DFT results

Ge(111) surface with all other surface sites capped by H, reaction F* + H* → HF(g) (recombinative desorption) at two neighbouring top atoms (Ge-F and Ge-H), 1.25 nm² surface cell by RPBE//r²SCAN+rVV10 (remark: r2SCAN+rVV10 missed its lab check on barriers) => barrier height 1.66 eV, reverse activation barrier measured from the adsorbed final state 0.36 eV, overall activation energy, largest rise from any state to a later one, with desorption included 1.66 eV
β-Si3N4(0001) functionalized with 6.0 NH2 and 6.0 NH per square nanometer, reaction N-H* + Al2Me6 → N-Al2Me5* + CH4 (first ligand exchange), 1.50 nm² supercell by rev-vdW-DF2//r²SCAN+rVV10 (remark: r2SCAN+rVV10 missed its lab check on barriers; a lower path may exist) => barrier height ΔE‡ referenced to the adsorbed reactant state 1.30 eV, transition state energy E_TS referenced to the non-interacting reactants 0.27 eV, E(TS) − E(adsorbed products) 1.16 eV
fluorinated β-Ga2O3(010) with 11.6 F/nm², ligand transfer F* + PCl3 → Cl* + PFCl2, which hands Cl to a top Ga atom (originally bonded to 3 F and 2 O), 1.37 nm² surface cell by RPBE//r²SCAN+rVV10 (remark: r2SCAN+rVV10 missed its lab check on barriers; the surface is metastable, as it has a lower form) => intrinsic barrier from the adsorbed state 0.79 eV, apparent activation barrier relative to the separated reactants 1.06 eV, reverse reaction barrier with the products still adsorbed 0.97 eV
(100)-oriented Si0.5Ge0.5 with a 2×1 surface whose dimer atoms each carry one H, etch step (*Ge)2(*SiH)Ge• + SF6(g) → (*Ge)2(*SiH)GeF + SF5(g) (the dangling bond taking F from SF6), 1.22 nm² surface cell by HSE06-D3(BJ)//r²SCAN+rVV10 with a ωB97M-V cluster correction (remark: r2SCAN+rVV10 missed its lab check on barriers; one random arrangement of the alloy; semilocal DFT tends to lower or remove radicals' barriers) => ΔE‡ relative to the adsorbed reactants 0.88 eV, transition state energy E_TS referenced to the free reactants 0.65 eV, E(TS) − E(adsorbed products) 1.37 eV, overall activation energy (maximum energy rise from any state to any later state, desorption included) 0.88 eV
hydroxylated α-cristobalite SiO2(101) with 4.9 single silanols per nm², reaction O-Mn(iPr-amd)* + H2O + H2O → O-Mn(OH)* + HiPr-amd + H2O (co-reactant's ligand exchange; following O-H* + Mn(iPr-amd)2 → O-Mn(iPr-amd)* + HiPr-amd; the grafted Mn is bonded to one O and one OH of the surface; iPr-amd = N,N'-diisopropylacetamidinato), 1.63 nm² surface cell by rev-vdW-DF2//r²SCAN+rVV10 (remark: r2SCAN+rVV10 missed its lab check on barriers; a barrierless path may exist; a lower path may exist) => forward reaction barrier from the adsorbed state 0.44 eV, relative energy of the transition state (zero = separated reactants) -0.69 eV, reverse activation barrier measured from the adsorbed final state 0.64 eV, overall activation energy, largest rise from any state to a later one, with desorption included 1.92 eV
C(100)-(2×1):H diamond with one H per dimer C, etch step (*C)2(*CH)CH + H2O(g) → (*C)2(*CH)C(OH) + H2(g) (H2O replacing H), 1.01 nm² surface cell by rev-vdW-DF2//r²SCAN+rVV10 (remark: r2SCAN+rVV10 missed its lab check on barriers) => ΔE‡ relative to the adsorbed reactants 4.22 eV, transition state energy E_TS referenced to the free reactants 4.12 eV, E(TS) − E(adsorbed products) 3.44 eV, overall activation energy (maximum energy rise from any state to any later state, desorption included) 4.22 eV
GaAs(110) clean surface, reaction AsH2C(CH3)3(g) → AsHC(CH3)3* + H* (dissociative adsorption; AsHC(CH3)3 goes to the Ga atom and H to the As atom) at two top atoms that face each other across a trough (bare Ga and bare As), 1.35 nm² surface cell by ωB97M-V//r²SCAN+rVV10 (remark: r2SCAN+rVV10 missed its lab check on barriers) => forward reaction barrier from the adsorbed state 0.87 eV, relative energy of the transition state (zero = separated reactants) -0.17 eV, activation energy for the back reaction 0.34 eV
2×1-reconstructed Si(100) surface with each dimer atom capped by a single hydrogen atom, reaction Si-H* + PO(OMe)3 → Si-PO(OMe)2* + MeOH (ligand exchange on a hydrogen-ended surface), 1.18 nm² supercell by rev-vdW-DF2//r²SCAN+rVV10 (remark: not checked against measurements) => barrier height ΔE‡ referenced to the adsorbed reactant state 2.51 eV, transition state energy E_TS referenced to the non-interacting reactants 2.02 eV, E(TS) − E(adsorbed products) 2.09 eV, overall activation energy (maximum energy increase from any state to any later state, including desorption) 2.51 eV
hydroxylated α-Al2O3(0001) slab carrying 15.3 bridging OH groups per square nanometre, reaction O-H* + BF3 → O-BF2* + HF (first ligand exchange), 1.37 nm² supercell by HSE06-D3(BJ)//r²SCAN+rVV10 (remark: r2SCAN+rVV10 missed its lab check on barriers; a higher saddle may lie on the way) => barrier height ΔE‡ referenced to the adsorbed reactant state 1.25 eV, transition state energy E_TS referenced to the non-interacting reactants -0.24 eV, reverse barrier from an intermediate 0.92 eV, overall activation energy (maximum energy increase from any state to any later state, including desorption) 1.31 eV
AlN(0001) covered with H, reaction H* + H* → H2(g) (recombinative desorption) at two neighbouring top atoms (Al-H and Al-H), three-quarter H coverage of the outermost atoms, 1.00 nm² cell by rev-vdW-DF2//r²SCAN+rVV10 (remark: r2SCAN+rVV10 missed its lab check on barriers; a higher saddle may lie on the way) => activation energy E_a 2.16 eV, reverse barrier from an intermediate 0.30 eV, overall activation energy (maximum energy increase from any state to any later state, including desorption) 2.44 eV
clean bixbyite In2O3(111), ligand transfer O* + POCl3 → O-POCl2* + Cl*, which hands Cl to a top In atom (originally bonded to 5 O), 1.78 nm² surface cell by RPBE//r²SCAN+rVV10 (remark: not checked against measurements; the ligand ends on another atom) => activation energy from the initial state 0.68 eV, apparent activation barrier relative to the separated reactants 0.62 eV, energy barrier for the back reaction 2.11 eV, largest cumulative energy rise between any state and a later one on the reaction pathway 0.68 eV
LaF3(0001), ligand transfer F* + AlCl3 → Cl* + AlFCl2, which hands Cl to a top La atom (originally bonded to 9 F), 1.33 nm² cell by rev-vdW-DF2//r²SCAN+rVV10 (remark: r2SCAN+rVV10 missed its lab check on barriers; a higher saddle may lie on the way; a lower path may exist) => intrinsic barrier from the adsorbed state 0.88 eV, apparent activation barrier relative to the separated reactants -1.10 eV, reverse reaction barrier with the products still adsorbed 1.43 eV, overall energy barrier, desorption included (largest energy rise from any state to any later state) 2.18 eV
clean GaAs(110), reaction Te (adatom) + As (top layer) → Te (top layer) + As (adatom) (an adatom's exchange into the top layer), 1.35 nm² cell by HSE06-D3(BJ)//r²SCAN+rVV10 (remark: not checked against measurements) => barrier height 0.77 eV, activation energy for the back reaction 0.53 eV
otherwise clean InN(10-10) surface, reaction NH3(g) + Cl* → NH2* + HCl(g) (exchange with a surface group; the molecule's H atom bonds to the surface group's Cl atom, and the rest of the molecule stays on the surface) at a surface In atom, H bonded to a neighbouring N, A = 1.61 nm² per cell by HSE06-D3(BJ)//r²SCAN+rVV10 (remark: not checked against measurements; a higher saddle may lie on the way; the barrier may be largely the molecule's release from another site; the products lie above the transition state; the saddle covers only part of the step; the saddle may be that of another motion) => forward reaction barrier from the adsorbed state 1.36 eV, relative energy of the transition state (zero = separated reactants) -0.35 eV, overall activation energy, largest rise from any state to a later one, with desorption included 2.86 eV
HfF4(100) facet, ligand transfer F* + TiCl4 → Cl* + TiFCl3, which hands Cl to a top Hf atom (originally bonded to 6 F; already with 2 Cl in place of as many F), 1.52 nm² surface cell by HSE06-D3(BJ)//r²SCAN+rVV10 (remark: r2SCAN+rVV10 missed its lab check on barriers; a higher saddle may lie on the way; other bonds change too; the barrier may be largely the molecule's release from another site; the saddle may be that of another motion) => intrinsic barrier from the adsorbed state 0.63 eV, apparent activation barrier relative to the separated reactants -0.22 eV, reverse reaction barrier with the products still adsorbed 0.26 eV, overall energy barrier, desorption included (largest energy rise from any state to any later state) 1.48 eV
GaN(11-20) clean surface, reaction Mg(C5H5)2(g) → MgC5H5* + C5H5* (dissociative adsorption; MgC5H5 goes to the Ga atom and C5H5 to the N atom) at two top atoms that face each other across a trough (bare Ga and bare N), 1.14 nm² surface cell by HSE06-D3(BJ)//r²SCAN+rVV10 (remark: r2SCAN+rVV10 missed its lab check on barriers; a higher saddle may lie on the way; a lower path may exist; crowded by its periodic images; one fragment hasn't reached its own site; the saddle covers only a later part of the step) => forward reaction barrier from the adsorbed state 2.93 eV, relative energy of the transition state (zero = separated reactants) 0.82 eV, max(E_j − E_i) over all states i and later states j of the reaction path 2.93 eV
non-crystalline GeSe2, reaction Se-Se + HBr → Se-Br + H-Se of one molecule with one Se-Se bond, at one 2.34 Å bond picked for a low transition state and for a low product, with the attacked Se bonded to 1 Se and 1 Ge, and the leaving Se to 1 Se and 1 Ge at an angle of 101° to the bond by PBE0-D3(BJ) on r²SCAN+rVV10 geometries (remark: barely checked against measurements; a learned potential made the glass; other bonds change too; probably about 0.2 eV too low, to judge by coupled cluster on molecules; the highest of 2 saddles) => energy barrier relative to the most stable pre-reaction complex at the bond 1.25 eV
amorphous HfO2 with 6.7 F per nm², ligand transfer F* + SiCl3(CH3) → Cl* + SiFCl2(CH3), which hands Cl to a top Hf atom (originally bonded to 5 F and 1 O), 1.19 nm² cell by r²SCAN+rVV10 (remark: this method missed its lab check on barriers; one patch of a glass that a learned potential made; the barrier may be largely the molecule's release from another site; the surface is metastable, as it has a lower form) => intrinsic barrier from the adsorbed state 0.85 eV, apparent activation barrier relative to the separated reactants 0.07 eV, reverse reaction barrier with the products still adsorbed 0.83 eV, overall energy barrier, desorption included (largest energy rise from any state to any later state) 0.85 eV
clean GaSb(110) surface, etch step *Ga + *SbH2 + HCl(g) → *Ga-Cl + SbH3(g) (HCl turning SbH2 into SbH3; once the site has reacted with 2 HCl), 1.58 nm² surface cell by rev-vdW-DF2//r²SCAN+rVV10 (remark: not checked against measurements; a higher saddle may lie on the way; the saddle covers only a later part of the step) => ΔE‡ relative to the adsorbed reactants 0.61 eV, transition state energy E_TS referenced to the free reactants 0.22 eV
hydroxylated monoclinic ZrO2(001) surface bearing 7.5 bridging OH per nm², reaction O-H* + SiH3(NiPr2) → O-SiH3* + HNiPr2 (first ligand exchange), 1.07 nm² supercell by RPBE//r²SCAN+rVV10 (remark: r2SCAN+rVV10 missed its lab check on barriers; other bonds change too; the saddle may be that of another motion) => E_act from the largest minimum-to-saddle rise 0.52 eV, transition state energy E_TS referenced to the non-interacting reactants 1.03 eV, barrier of the reverse reaction (largest minimum-to-saddle energy rise) 0.83 eV, overall activation energy (maximum energy increase from any state to any later state, including desorption) 1.03 eV
β-ZrF4(100) bearing one additional ZrF4 unit, ligand transfer F* + SnCl4 → Cl* + SnFCl3, which hands Cl to the added Zr atom (originally bonded to 6 F), 1.54 nm² surface cell by rev-vdW-DF2//r²SCAN+rVV10 (remark: r2SCAN+rVV10 missed its lab check on barriers; a higher saddle may lie on the way; the saddle may be that of another motion) => intrinsic barrier from the adsorbed state 0.16 eV, apparent activation barrier relative to the separated reactants -0.18 eV, reverse reaction barrier with the products still adsorbed 0.06 eV, overall energy barrier, desorption included (largest energy rise from any state to any later state) 0.96 eV
W(110), with half a layer of O in threefold hollows (2×1), reaction SiH3(NiPr2) → SiH3* + NiPr2* (dissociative adsorption), 1.13 nm² cell by r²SCAN+rVV10 (remark: this method missed its lab check on barriers; a barrierless path may exist) => forward reaction barrier from the adsorbed state 1.57 eV, relative energy of the transition state (zero = separated reactants) 0.42 eV, activation energy for the back reaction 0.77 eV, max(E_j − E_i) over all states i and later states j of the reaction path 1.57 eV
otherwise H-terminated 4H-SiC(000-1) with bilayer steps, reaction H(g) + F* → HF(g) (abstraction by a radical) at a surface Si atom at a step's edge, H bonded to a neighbouring Si, A = 2.62 nm² per cell by r²SCAN+rVV10 (remark: this method missed its lab check on barriers) => forward reaction barrier from the adsorbed state 1.56 eV, relative energy of the transition state (zero = separated reactants) 1.48 eV, reverse activation barrier measured from the adsorbed final state 1.18 eV, overall activation energy, largest rise from any state to a later one, with desorption included 1.56 eV
Ta(110) with 4.9×10¹⁴ Cl/cm² on its terrace, etch step *TaOCl2 + *Cl → TaOCl3(g) (the Ta is an adatom, and takes Cl from the terrace), 1.23 nm² surface cell by r²SCAN+rVV10 (remark: not checked against measurements; a higher saddle may lie on the way) => activation energy barrier 0.66 eV, reverse reaction barrier with the products still adsorbed 0.26 eV, overall energy barrier, desorption included (largest energy rise from any state to any later state) 4.67 eV